crystal; symmetry; system; functional; remark; result
monoclinic AlBN₂; Pm, #6; +1.5% biaxial strain in the (100) plane; HSE06 hybrid DFT; -; theoretical direct gap E_g,dir 4.521 eV
monoclinic Zn₆S₂Te₃Se; Cm, #8; -; DFT-LDA; -; average electron effective mass 0.09 m0
trigonal MgYAlSn₂; P3m1, #156; on the lattice of MgYAlGe2; DFT (PBEsol); -; electronic DOS in a window of about ±0.2 eV centered on the Fermi energy 0.195 states/eV per atom
tetragonal Hf₄NiGa; I422, #97; -; DFT (PBEsol); doubtful; "phonon-induced electrical resistivity parallel to the basal plane at 300 K 209.8 μΩ-cm; c-axis resistivity due to electron-phonon scattering at 300 K 65.70 μΩ-cm; dimensionless electron–phonon coupling λ_el-ph 1.062; mean free path of electrons at 300 K 1.458 nm"
tetragonal Ta₄MoC₄; I4/m, #87; -; HSE06 hybrid DFT; -; "electronic DOS in a window of about ±0.2 eV centered on the Fermi energy 0.182 states/eV per atom; VRH shear modulus G 211.7 GPa; polycrystalline Young's modulus (Hill) 516.1 GPa; elastic stiffness c11 610.2 GPa; elastic stiffness c12 179.4 GPa; elastic stiffness c13 111.9 GPa"
tetragonal Sr₂CaZn; P4mm, #99; -; SevenNet-0 (machine-learned potential); -; bulk modulus 18 GPa
trigonal Al₃PSb₂; P3m1, #156; at 1.5 GPa; DFT (PBEsol); -; theoretical band-gap energy 0.35 eV
tetragonal lanthanum orthoantimonate; I4₁/a, #88; -; rMS-RPBEl; -; average electron effective mass 0.48 m0
orthorhombic Li₂MgCl₄; Cmmm, #65; -; DFT (PBEsol); -; atomic volume 19.1 Å^3/atom
monoclinic Pt₃CdAg; P2/m, #10; -; HSE06 hybrid DFT; -; "electronic DOS in a window of about ±0.4 eV centered on the Fermi energy 0.407 states/eV per atom; mixing energy relative to Pt₃Ag₂ and Pt₃Cd₂ in the R3̄m structure -34.36 meV atom⁻¹"
monoclinic InAl₃Ga₃P₄Sb₃; Cm, #8; +3% biaxial strain in the (001) plane; SevenNet-0+D3(BJ) (machine-learned potential); -; "strain energy per atom 10.96 meV atom⁻¹; average of the two in-plane principal stresses (tension taken as positive) 2.381 GPa"
hexagonal Ga₂TeS; P6₃mc, #186; +1.6% biaxial strain in the (0001) plane; DFT-LDA; -; theoretical band-gap energy 0.48 eV
cubic Ni₃PdSi₈; Pm3̄m, #221; -; MS0; -; atomic volume 13.8 Å^3/atom
GaAl2N3; Imm2; -; PBEsol on HSE06 bands + SOC; -; "directionally averaged electron mobility at 300 K 511.1 cm2/V·s; electron mobility along the stress direction at 300 K 589.4 cm2/V·s; mean electron mobility transverse to the applied stress at 300 K 472.0 cm2/V·s; μ_h (300 K, directional average) 43.47 cm2/V·s; longitudinal hole mobility μ_h (along the stress, T = 300 K) 31.00 cm2/V·s; average hole mobility perpendicular to the stress at 300 K 49.71 cm2/V·s"
monoclinic MgZnHgO₃; P2/m, #10; -; PET-OMAD-S+D3(BJ) (machine-learned potential); -; atomic volume 11.5 Å^3/atom
MgScRuCu; F-43m; -; HSE06 hybrid DFT; -; "electronic DOS in a window of about ±0.2 eV centered on the Fermi energy 0.231 states/eV per atom; mean Fermi velocity ⟨v_F⟩ 5.786 10⁵ m/s"